Computed values

AsPS3 (P2_1/c), P_S[0] (site 2 of 3), periodic cell with 40 atoms / vdW-DF / calculated largest spacing between adjacent energy levels near the Fermi level: 1.257 eV / calculated occupied-unoccupied gap: 0.374 eV
NbTaO5 (P2/m), As_O (site 5 of 6), 10% As substitution / PBE (remark: doubtful) / calculated largest spacing between adjacent energy levels near the Fermi level: 0.486 eV